Simulation summary

| Compound | Space group | System | Functional | Remark | Result |
|---|---|---|---|---|---|
| aqueous-phase Si–P bond scission in the cluster model Si(OH)3–PH2 of P-doped Si, etchant OH⁻ | - | 3 added explicit waters, c(etchant) = 1 mol/L, along the associative path | ωB97M-V/SMD//B3LYP-D4 | this method missed its lab check | E_el(reactant complex) − E_el(separated reactants) -88.3 kJ mol⁻¹; electronic energy of the first transition state (Si–O bond formation with hydrogen transfer) with respect to the isolated reactants -39.3 kJ mol⁻¹; electronic energy change from the separated reactants to the first intermediate (adduct) -76.8 kJ mol⁻¹; ΔE(TS2, Si–P cleavage) relative to separated reactants -74.3 kJ mol⁻¹; INT2 electronic energy relative to infinitely separated reactants (bond broken, new substituent on the central atom) -107.3 kJ mol⁻¹; TS3 electronic energy (H transfer, vs. free reactants) -86.2 kJ mol⁻¹ |
| F⁻-induced rupture of the Si–Si bond in the model silicon cluster SiF3-SiH3 in water with NH4⁺ present | - | reactants plus 3 explicit H2O, preformed etchant complex conc. 1 M, associative mechanism | r²SCAN-D4/SMD//B3LYP-D4 | this method missed its lab check; the change with temperature is unreliable | log10 of the Eyring rate constant per bond (s⁻¹) at 80 °C and 1 M preassociated etchant 1.2 |
| solid Fe2(C4H14NSi2)4 (C4H14NSi2 has SMILES C[SiH](C)[N-][SiH](C)C) | - | crystalline molecular solid, P-1 symmetry, primitive-cell Z = 1 | PBE0-D4//rev-vdW-DF2 | the same calculation in rev-vdW-DF2 missed its lab check on differences between like compounds; melting and decomposition are ignored; this method overstates metal-organics' vapor pressures, on average over tenfold; the crystal's bond lengths may be wrong, to judge by measurements | base-10 logarithm of the vapor pressure in Pa at 25 °C -5.7; base-10 logarithm of the vapor pressure in Pa at 150 °C 1.9; base-10 logarithm of the vapor pressure in Pa at 200 °C 3.8; base-10 logarithm of the vapor pressure in Pa at 250 °C 5.3; solid–vapour equilibrium temperature at 1 Torr 429 K |
| amorphous In-Zn-O with In:Zn = 1:5 | - | O atom (bonded to 1 In and 2 Zn; 3.05 Å from the defect) at interstitial H (charge -1; as a hydroxyl; nearest metals Zn at 2.3 Å, Zn at 2.5 Å, Zn at 2.5 Å, Zn at 2.5 Å and In at 2.8 Å) | r²SCAN | such values missed their lab check; a learned potential made the glass; it may ionize in a larger cell; metals trap two of the electrons, and in HSE06 such forms are almost never as stable as charge +1; includes a lasting rearrangement of the glass | C_Q(¹⁷O) 3.47 MHz; η_Q 0.16 |
| inward diffusion of C at the Ru(10-11) surface | - | 1.5 C atoms/nm², from its most stable site on the surface to that up to 2.15 Å deep | RPBE + harmonic transition-state theory on rescaled rev-vdW-DF2 geometries and vibrations | the same calculation in rev-vdW-DF2 missed its lab check | decimal logarithm of the rate constant k in reciprocal seconds at 200 °C -4.2; decimal logarithm of the rate constant k in reciprocal seconds at 300 °C -1.2; decimal logarithm of the rate constant k in reciprocal seconds at 400 °C 0.9 |
| the gas-phase protolysis CrO2Cl2 + (CH3)2NNH2 → CrO2(CH3N(CH3)NH)Cl + HCl | - | - | ωB97X-D3(BJ) | - | Cr-N bond length in the first product (bond formed by the reaction) 1.91 Å; Mayer bond index for the Cr-N bond formed in the first product 1.49; Hirshfeld stockholder charge on the first product's chromium atom 0.64 e; H-Cl bond length in the second product (bond formed by the reaction) 1.28 Å; Mayer bond order (MBO) of the newly formed H–Cl bond in the second product 0.99 |
| rutile germanium dioxide | - | Ar hopping between interstitial positions, path: the lowest for long-range travel along one line, charge 0 | GGA-PBEsol | not checked against measurements | E_m 0.27 eV; migration volume (positive if pressure raises the barrier) 2.2 Å^3; strain derivative of the migration barrier for biaxial strain in the (001) plane (tensile positive) -54 meV/%; (∂E_m/∂ε)_min over orientations, uniaxial stress along [100], tension positive -47 meV/%; (∂E_m/∂ε)_max over orientations, uniaxial stress along [100], tension positive 20 meV/% |
| reaction Cu(hfac)(vtms)* + O* → Cu(vtms)* + CF3C(O)2CHC(CF3)O* on Cu(111) | - | hfac: hexafluoroacetylacetonate, vtms: vinyltrimethylsilane, SiC5H12 | rev-vdW-DF2 | this method missed its lab check; only an estimate, as no saddle converged | E_TS − E_IS, with the reactants adsorbed separately as the initial state 0.78 eV |
| bare bixbyite Y2O3(111) | - | F atom (in C5HF6O2; bonded to C; one of 5 alike) of reacted hexafluoroacetylacetone (enol) (split into C5HF6O2 (on Y) and H (on O)), coverage 0.52 per nm² | r²SCAN ΔSCF on r²SCAN+rVV10 geometries | not checked against measurements; other products may be lower | core-level F 1s binding-energy shift (relative to F bonded to C in gaseous Hhfac, a weighted mean over 6 such atoms) -0.33 eV; initial-state part of the F 1s shift (relative to F bonded to C in gaseous Hhfac, a weighted mean over 6 such atoms) 0.52 eV; final-state (screening) part of the F 1s shift (relative to F bonded to C in gaseous Hhfac, a weighted mean over 6 such atoms) -0.85 eV |
| gaseous ReBr3 | - | name: rhenium tribromide | G0W0@ωB97X-D3(BJ)//ωB97X-D3(BJ) | not checked against measurements | electron binding energy of occupied level 7, numbered downward from the highest with degenerate levels taken together 11.1 eV; electron binding energy of occupied level 8, numbered downward from the highest with degenerate levels taken together 11.2 eV; electron binding energy of occupied level 9, numbered downward from the highest with degenerate levels taken together 11.6 eV; electron binding energy of occupied level 10, numbered downward from the highest with degenerate levels taken together 11.8 eV; electron binding energy of occupied level 11, numbered downward from the highest with degenerate levels taken together 12.0 eV; electron binding energy of occupied level 12, numbered downward from the highest with degenerate levels taken together 12.3 eV |
| Sb-for-Ti substitution in amorphous Ti42Si8N50 | - | site average | RPBE on r²SCAN geometries | not checked against measurements; a learned potential made the glass; some hops differ from the host atom's; other atoms move most in some hops; sites were chosen for an easy hop of the host's atom | E_a(vacancy hop) − E_a(Ti self-hop), from barrier difference minus vacancy binding -0.51 eV |
| gallium phosphide | F-43m, No. 216 | primary knock-on gallium atom, struck atom bonded to 4 P, 27.1 eV transferred, single event, 144 atoms per cell, 0 K, initial momentum along [-1 0.15 0.55], 46° off the direction to a bonded atom, P lying 4.4 Å downrange at a lateral offset of 1.1 Å | r²SCAN molecular dynamics | - | PKA kinetic energy at t = 654.74 fs 0.05 eV; PKA kinetic energy at t = 978.23 fs 0.10 eV |
| an O vacancy near the interface of orthorhombic HfO2(100) on amorphous SiO2 | - | 5.7 Å into the amorphous SiO2 from interface 1, at a site bonded to 2 Si | r²SCAN | one site in one model; includes a wider rearrangement of the stack; not converged with the cell's size; the same calculation in HSE06 missed its lab check | effective Hubbard correlation energy U of the defect at charge 0 3.46 eV; effective Hubbard correlation energy U of the defect at charge -1 -0.47 eV |
| β-silicon nitride | P63/m, No. 176 | O-Hf pair (O(N)–Hf(Si)), charge 0, spin 1/2, on the N site with 3 Si at a mean 1.73 Å, about Cs symmetry, nucleus: Si with 4 N at 1.73 to 1.74 Å, 4.64 Å from the atom with the most spin | PBEsol on HSE06 geometries | this charge is never the stable one | net spin within the atom's Voronoi cell 0.014 electrons |
| gaseous AlCl(AsH3) | - | name: (arsine)chloroaluminium | binary-encounter-Bethe (BEB) theory on Hartree-Fock orbitals with an ωB97M-V threshold | this method missed its lab check | peak value of the total electron ionisation cross-section Q_ion 12.1 Å² |
| wurtzite-phase Al0.67Sc0.33N(0001) layer between two platinum (111) contacts held at the same potential | - | 8 cation planes thick, ordered alloy with zigzag chains of the rarer cation, fcc Pt strained to fit the film, abrupt single-domain model, polarized from bottom to top, with one added H atom in the layer of cation plane 6 from the bottom, one per 55 Å², neutral cell | r²SCAN+rVV10 | not checked against measurements | raw formation energy of an added H atom with respect to H2 at 0 K 0.40 eV; electrons transferred from defect to bottom-electrode atoms (Bader) 0.10; defect-induced Bader electron gain of the top electrode's own atoms 0.28; Bader charge of the added H 0.35 e |
| amorphous In-Ga-Zn-O (In:Ga:Zn = 3:1:2) | - | O atom (bonded to 2 In and 2 Zn; 3.57 Å from the defect) at an O vacancy with one H 2.8 Å away (charge -1; as H on metal; the missing O was bonded to 2 In, 1 Ga and 1 Zn; the metals nearest to the vacant site are In at 1.5 Å, In at 2.1 Å, Zn at 2.2 Å, Ga at 2.2 Å and Ga at 3.4 Å) | r²SCAN | not checked against measurements; a learned potential made the glass; metals trap two of the electrons, and in HSE06 such forms are almost never as stable as charge +1; without the cell's charged background, about 0.2 eV higher per unit of positive charge; with the core hole its sign may differ | initial-state O 1s core-level binding energy shift relative to the O average in the defect-free film 0.33 eV; O 1s binding energy shift in the initial-state approximation, relative to the same atom without the defect -0.14 eV |
| cubic BAs | F-43m | Sc on B's site, net spin 1 μB at charge +1 and 0 μB at charge 0 | DD-r²SCAN | it has rearranged away from the named sites; such values missed their lab check | vertical emission energy for recombination of a conduction band electron with the defect in charge state +1 1.32 eV; vertical hole photoionization energy of the defect in charge state +1 0.56 eV |
| GeH4 adsorbed on germanium (100)-(2×1) terminated with one H per dimer atom | - | undissociated, 0.78 molecules/nm² | RPBE-D3//r²SCAN+rVV10 | not checked against measurements | adsorption energy, negative when adsorption is favourable -0.20 eV |
| GeSe2 in the amorphous state | - | reaction Ge-Se + HCl → Ge-Cl + H-Se of one molecule with one Ge-Se bond, breaking one 2.44 Å bond, chosen for its low saddle-point energy, between an attacked Ge with 2 Se ligands and a leaving Se linking 2 Ge at an angle of 94° | rev-vdW-DF2 on r²SCAN+rVV10 geometries | not checked against measurements; a learned potential made the glass | reactant complex energy with respect to the isolated molecule and the empty glass -0.15 eV |
| a-In-Ga-Zn-O (In:Ga:Zn = 2:2:1) containing an H_i defect | - | averaged over samples | HISS + transition-state theory with r²SCAN prefactors | a learned potential made the glass; the activation energy is too high, to judge by measurements | log10 of the defect diffusion coefficient in cm²/s for charge state +1 at 100 °C -18.9; log10 of the defect diffusion coefficient in cm²/s for charge state +1 at 200 °C -15.2; log10 of the defect diffusion coefficient in cm²/s for charge state +1 at 300 °C -12.8; log10 of the defect diffusion coefficient in cm²/s for charge state +1 at 400 °C -11.0 |
| θ-alumina | C2/m, No. 12 | H-H pair (H(i)–H(i)), charge +1, spin 1/2, about C1 symmetry, nucleus: O with 3 Al at 1.74 to 1.83 Å, 2.46 Å from the atom with the most spin | DD-PBE0 on HSE06 geometries | this charge is never the stable one | ¹⁷O isotropic hyperfine coupling constant -31.6 MHz; uniaxial hyperfine constant b of the oxygen-17 nucleus (A∥ = a + 2b) -7.05 MHz; ¹⁷O quadrupolar coupling constant C_Q 3.55 MHz; net spin within the atom's Voronoi cell 0.040 electrons |
| AlH3(N(CH3)3) adsorbed on Al/Ni-terminated NiAl(110) precovered with 3.2 PF3 per nm² | - | 0.94 nm² cell | rev-vdW-DF2 | - | nearest surface Ni distance from adsorbate Al 2.34 Å; shortest aluminum-aluminum bond from adsorbate to surface 2.62 Å; nearest surface Al distance from adsorbate H 1.82 Å; nearest surface Ni distance from adsorbate H 1.55 Å; length of the Al–N bond in the adsorbed state 2.01 Å; length of the C–N bond in the adsorbed state 1.49 Å |
| amorphous In-Ga-Zn-O (In:Ga:Zn = 3:1:1) | - | O atom (bonded to 4 In; 2.65 Å from the defect) at interstitial H (charge -1; as H on metal; nearest metals In at 1.8 Å, In at 2.2 Å, In at 2.8 Å, Ga at 3.6 Å and In at 3.6 Å) | r²SCAN | not checked against measurements; a learned potential made the glass; the structure isn't a minimum in HSE06; usually not the lowest form at this charge; includes a lasting rearrangement of the glass; without the cell's charged background, about 0.2 eV higher per unit of positive charge; with the core hole its sign may differ | initial-state O 1s core-level binding energy shift relative to the O average in the defect-free film -0.12 eV; O 1s binding energy shift in the initial-state approximation, relative to the same atom without the defect -0.11 eV |